Computed values

r²SCAN+rVV10 predicts that one H2O molecule in densified amorphous SiO2 (at one cell's lowest site, centred 2.65 Å from the nearest atom of the undisturbed glass, closest contact H to O 1.98 Å, at rest) (remark: the glass is a bond-switching model) has a highest harmonic frequency of the guest (host atoms fixed) of 3800 1/cm, a guest harm. vib. freq. (2nd highest, glass fixed) of 3680 1/cm, a 3rd highest harmonic vibrational wavenumber of the guest in the rigid glass of 1580 1/cm, a 4th largest harmonic wavenumber of the guest species with the host immobilized of 650 1/cm, a 5th largest harmonic wavenumber of the guest species with the host immobilized of 520 1/cm and a 6th largest harmonic wavenumber of the guest species with the host immobilized of 270 1/cm.